When Cr3C2 in Pnma is calculated with r²SCAN, the calculated band gap is 0.0 eV. Measurements on it find a band gap of 0 eV (metallic, no gap). We ran r²SCAN on NaInF3 in C2/m and found that its distance to the next valence band is 2.64 eV. When CeAm3O8 in R-3m is calculated with r²SCAN, the site moments (Ce) is 0.07 μB. When Mg6InGa in P4/mmm is calculated with r²SCAN, the electrons per atom (filled shells, In 5s) is 1.7, the band centre from the Fermi level (filled shells, In 5s) is -5.61 eV, the electrons per atom (filled shells, In 5p) is 3.5, the band centre from the Fermi level (filled shells, In 5p) is -2.50 eV, the electrons per atom (filled shells, Ga 4s) is 1.7 and the band centre from the Fermi level (filled shells, Ga 4s) is -6.09 eV. We ran r²SCAN on Ba5AgSi2 in I4/mcm and found that its electrons per atom (filled shells, Ba 5p) is 6.0, its band centre from the Fermi level (filled shells, Ba 5p) is -14.29 eV, its electrons per atom (filled shells, Ag 4d) is 9.9, its band centre from the Fermi level (filled shells, Ag 4d) is -4.61 eV, its electrons per atom (filled shells, Si 3p) is 4.0 and its band centre from the Fermi level (filled shells, Si 3p) is -1.52 eV. We ran r²SCAN on Sc8CuC4 in I4/m and found that its interband ε2 (0.5 eV) is 54, its interband ε2 (0.75 eV) is 36, its interband ε2 (1 eV) is 21, its interband ε2 (1.25 eV) is 12, its interband ε2 (1.5 eV) is 11 and its interband ε2 (2 eV) is 10. When Ti4CuZnN2 in P-6m2 is calculated with r²SCAN, the absorption of a small sphere in water (400 to 700 nm) is 15 μm²/μm³ and the absorption of a small sphere in water (700 to 1350 nm) is 6.0 μm²/μm³. We ran r²SCAN on YMg3Cu in Cmmm and found that its volume is 22 Å³/atom. We ran r²SCAN on Ba2SrGe2 in C2/c and found that its absorption of a small sphere in water (400 to 700 nm) is 14 μm²/μm³ and its absorption of a small sphere in water (700 to 1350 nm) is 4.3 μm²/μm³. When Rb3NpGe2O8 in C2/m is calculated with r2SCAN+U, the electrons per atom (filled shells, Ge 4s) is 0.5, the band centre from the valence band top (filled shells, Ge 4s) is -6.98 eV, the electrons per atom (filled shells, Ge 4p) is 1.0, the band centre from the valence band top (filled shells, Ge 4p) is -4.00 eV, the electrons per atom (filled shells, O 2p) is 4.9 and the band centre from the valence band top (filled shells, O 2p) is -2.42 eV. We ran r2SCAN+rVV10 on LaInTe2 in R-3m and found that its electron density of states mass is 1.9 m_e, its effective density of conduction states at 300 K is 6.4e+19 per cm³, its distance to the next conduction band is 0.61 eV, its hole mass is 0.23 m_e, its hole density of states mass is 0.22 m_e and its effective density of valence states at 300 K is 2.6e+18 per cm³. When K2AgSn3S8 in R3m is calculated with r2SCAN+rVV10, the volume is 27 Å³/atom.